Computed values

According to ωB97M-V//ωB97X-D3(BJ), gaseous Co(tmeda) (name: (tetramethylethylenediamine)cobalt) (remark: not checked against measurements; an electronic state is unsure) has an anion vertical detachment energy (the anion is in loosely held pieces) of 0.68 eV.

At the r2SCAN+rVV10 level, O-covered W(110) at a coverage of 21.2 O atoms/nm², starting from the clean surface (0.85 nm^2 surface supercell) (remark: a rebuilt layer, which a real surface needn't reach; this coverage is unstable against its neighbours, or a lower structure was missed) shows a mean Bader charge before the modification (lifted surface W bonded to 4 O of the added atoms) of -0.07 e, a mean Bader charge after the modification (lifted surface W bonded to 4 O of the added atoms) of 2.92 e, a mean length of the intact back bonds to W before the modification (lifted surface W bonded to 4 O of the added atoms) of 2.738 Å and a mean length of the intact back bonds to W after the modification (lifted surface W bonded to 4 O of the added atoms) of 3.278 Å.

According to rev-vdW-DF2, the decomposition of NH2* into NH* and H* over the Mo/Si-terminated (110) facet of MoSi2 in its tetragonal phase (remark: a much lower path may exist) has a N-H distance in the transition state (breaking bond) of 1.32 Å, a magnitude of the transition state's imaginary frequency (rigid slab) of 1067 cm-1, a net Bader charge on the adsorbate in the transition state of -1.11 e and a zero-point correction to the forward barrier of -0.19 eV.

At the r2SCAN ΔSCF on HSE06 geometries level, the mean line of the regular Ga atoms inside the Al0.25Ga0.75N in a stack of SiO2 on the polar faces of Al0.25Ga0.75N (remark: one small model of the interface) shows a difference of the Ga 2p binding energy from that of gaseous GaCl3 (the solid's counted from the valence band maximum of Al0.25Ga0.75N, and the gas's from the vacuum level) of -10.67 eV.

According to optB88-vdW//rev-vdW-DF2, the reaction RuCp2* + O* → Ru(Cp)* + cyclo[CH(O)CHCHCHCH]* on Ru(10-11) (remark: the same calculation in rev-vdW-DF2 missed its lab check; the path may rise further; only an estimate, as no saddle converged) has an activation barrier from the separately adsorbed reactants of 1.34 eV.

According to rev-vdW-DF2//r2SCAN+rVV10, the reaction SiH3* + H* → SiH4(g) (recombinative desorption) at an adatom and the nearest rest atom (N-SiH3 and Ga-H) on otherwise H-covered GaN(0001)-2×2 with N adatoms (1.05 nm² cell) (remark: r2SCAN+rVV10 missed its lab check on barriers) has an activation barrier of 2.83 eV, a reverse barrier (from the adsorbed products) of 0.02 eV and an overall barrier (largest rise from any state to a later one, desorption included) of 3.27 eV.

According to r2SCAN+rVV10, an O atom (in C5H2F6O2; bonded to H and C; donating an H bond to O) of reacted hexafluoroacetylacetone (enol) (turned into C6H5F6O2 (with CH3 from the slab, on Si)) on low-cristobalite SiO2 (101) facet carrying trimethylsilyloxy groups at 2.4/nm² and OH at 2.4/nm² (adsorbate coverage of 0.61 per nm²) (remark: one of several forms of this termination; other products may be lower) has a bond length O-H of 0.98 Å, a bond length O-C of 1.34 Å, a hydrogen-bond length from H to its acceptor (donated to O) of 1.79 Å and a height above the adsorbate-free surface's top heavy atom of 1.9 Å.

According to ωB97X-D3(BJ), gaseous PI3⁻ (doublet, anion of: phosphorus triiodide) has a Hirshfeld charge on the P atom of -0.04 e, a least positive Hirshfeld charge on one I atom of -0.39 e, a most positive Hirshfeld charge on one I atom of -0.17 e, a Hirshfeld spin population on the P atom of 0.59, a lowest Hirshfeld spin population on one I atom of 0.07 and a highest Hirshfeld spin population on one I atom of 0.17.

At the B2GP-PLYP-D3(BJ)//ωB97X-D3(BJ) level, the gas-phase EI fragmentation pathway TiFCl3 + e⁻ → TiFCl2 + Cl⁺ + 2e⁻ (remark: not checked against measurements) shows a thermochemical threshold energy at 0 K of 16.87 eV.

According to r2SCAN+rVV10//rev-vdW-DF2, the reaction HI* + O* → OH* + I* on Mo(111) (remark: not checked against measurements) has a reaction energy (each species adsorbed separately) of -2.03 eV.

According to DFT-r2SCAN, Si_Ga with added H near the a-Al2O3/a-InGaZnO4 interface (2.1 Å into the a-InGaZnO4 from interface 1) (remark: one site in one model; not checked against measurements) has a binding energy (positive if bound) relative to a free H atom (Fermi level at the VBM of amorphous InGaZnO4) of 5.17 eV, a binding energy (positive if bound) relative to a free H atom (Fermi level at mid-gap of amorphous InGaZnO4) of 4.42 eV and a binding energy (positive if bound) relative to a free H atom (Fermi level at the CBM of amorphous InGaZnO4) of 3.66 eV.

According to RPBE-D3//r2SCAN+rVV10, WOCl4 adsorbed on bare α-Al2O3(0001) (coverage 0.73 per nm², intact) (remark: not checked against measurements; partly dissociated, with a bond stretched by over 18%; at best metastable, as a reacted form is lower in r2SCAN+rVV10; a bond of the surface opens) has an adsorption energy (negative if bound) of -2.80 eV.